Computed values

compound & space group & method & result \\
\hline
Co4K10O9 & P1 & r²SCAN+U & maximum longitudinal piezoelectric constant e_33 0.30 C/m2; max. clamped-film piezoelectric constant e31,f 0.52 C/m2; piezoelectric d coefficient for hydrostatic loading 3.8 pC/N \\
FeY3O6 & Cmc21 & r²SCAN+U & maximum longitudinal piezoelectric constant e_33 0.24 C/m2; highest longitudinal piezoelectric charge constant 2.0 pC/N; maximum shear piezoelectric coefficient 4.7 pC/N; piezoelectric d coefficient for hydrostatic loading 0.1 pC/N; minimum principal converse piezoelectric coefficient d with the field along the polar axis -0.9 pC/N; max. clamped-film piezoelectric constant e31,f 0.28 C/m2 \\
silver sesquioxide & Fdd2 & r2SCAN & maximum longitudinal piezoelectric constant e_33 0.32 C/m2; highest longitudinal piezoelectric charge constant 3.8 pC/N; g_33,max 30.6 mV m/N; maximum shear piezoelectric coefficient 8.5 pC/N; piezoelectric d coefficient for hydrostatic loading 1.2 pC/N; maximum thickness-mode coupling k_t² for longitudinal bulk acoustic waves 0.7 % \\
orthorhombic magnesium germanium nitride & - & PBEsol & maximum longitudinal piezoelectric constant e_33 1.29 C/m2; highest longitudinal piezoelectric charge constant 6.9 pC/N; g_33,max 67.9 mV m/N; maximum shear piezoelectric coefficient 9.4 pC/N; piezoelectric d coefficient for hydrostatic loading 0.7 pC/N; maximum thickness-mode coupling k_t² for longitudinal bulk acoustic waves 6.5 % \\
tetragonal GeS2 & I-42d & PBEsol & maximum longitudinal piezoelectric constant e_33 0.02 C/m2; highest longitudinal piezoelectric charge constant 1.9 pC/N; g_33,max 23.5 mV m/N; maximum shear piezoelectric coefficient 13.7 pC/N; piezoelectric d coefficient for hydrostatic loading 0.0 pC/N; maximum thickness-mode coupling k_t² for longitudinal bulk acoustic waves 0.0 % \\
rhombohedral bismuth iron oxide & R3c & r2SCAN & maximum longitudinal piezoelectric constant e_33 5.09 C/m2; highest longitudinal piezoelectric charge constant 148.67 pC/N; maximum shear piezoelectric coefficient 291.8 pC/N; piezoelectric d coefficient for hydrostatic loading 28.5 pC/N; minimum principal converse piezoelectric coefficient d with the field along the polar axis 5.7 pC/N; max. clamped-film piezoelectric constant e31,f 7.64 C/m2 \\
Li2FeSiO4 & Pmn21 & r²SCAN+U & maximum longitudinal piezoelectric constant e_33 1.11 C/m2; highest longitudinal piezoelectric charge constant 11.1 pC/N; maximum shear piezoelectric coefficient 14.2 pC/N; piezoelectric d coefficient for hydrostatic loading 2.3 pC/N; minimum principal converse piezoelectric coefficient d with the field along the polar axis -4.9 pC/N; max. clamped-film piezoelectric constant e31,f 1.07 C/m2 \\
MoMg3O6 & R3 & r²SCAN+rVV10 & maximum longitudinal piezoelectric constant e_33 1.46 C/m2; highest longitudinal piezoelectric charge constant 9.0 pC/N; g_33,max 55.4 mV m/N; maximum shear piezoelectric coefficient 17.3 pC/N; piezoelectric d coefficient for hydrostatic loading 4.4 pC/N; maximum thickness-mode coupling k_t² for longitudinal bulk acoustic waves 5.2 % \\
gallium sesquitelluride & Cc & PBEsol & maximum longitudinal piezoelectric constant e_33 0.25 C/m2; highest longitudinal piezoelectric charge constant 4.4 pC/N; g_33,max 33.6 mV m/N; maximum shear piezoelectric coefficient 9.1 pC/N; piezoelectric d coefficient for hydrostatic loading 4.15 pC/N; maximum thickness-mode coupling k_t² for longitudinal bulk acoustic waves 0.8 % \\
brownmillerite In2Sr2O5 & - & PBEsol & maximum longitudinal piezoelectric constant e_33 0.94 C/m2; highest longitudinal piezoelectric charge constant 9.6 pC/N; g_33,max 61.4 mV m/N; maximum shear piezoelectric coefficient 15.1 pC/N; piezoelectric d coefficient for hydrostatic loading 0.3 pC/N; maximum thickness-mode coupling k_t² for longitudinal bulk acoustic waves 3.6 % \\
GaFeBi2O6 & R3 & r²SCAN+U & maximum longitudinal piezoelectric constant e_33 5.23 C/m2; highest longitudinal piezoelectric charge constant 143.5 pC/N; maximum shear piezoelectric coefficient 281.75 pC/N; piezoelectric d coefficient for hydrostatic loading 28.8 pC/N; minimum principal converse piezoelectric coefficient d with the field along the polar axis 5.5 pC/N; max. clamped-film piezoelectric constant e31,f 7.90 C/m2 \\
AlIn2N3 & Cmc21 & PBEsol & maximum longitudinal piezoelectric constant e_33 1.36 C/m2; highest longitudinal piezoelectric charge constant 7.6 pC/N; g_33,max 59.2 mV m/N; maximum shear piezoelectric coefficient 10.0 pC/N; piezoelectric d coefficient for hydrostatic loading 0.6 pC/N; maximum thickness-mode coupling k_t² for longitudinal bulk acoustic waves 5.7 % \\